formula  case  method  remark  result
Si  nitrogen–oxygen defect pair (Nᵢ–Oᵢ), charge -1, Cs symmetry, local vibrational mode: the 2nd highest of 5  PBEsol at r2SCAN's lattice  -  harmonic vibrational frequency (64-site supercell, single k-point) 948 cm⁻¹
alpha-quartz SiO₂  arsenic–fluorine defect pair (As_{Si}–F_{O}), charge 0, C1 symmetry, local vibrational mode: the only one, mainly a stretch of Si-F, in a phonon gap  HSE06 at r2SCAN's lattice  its lab check passed, but had no case like this  mode frequency (harmonic) 961 cm⁻¹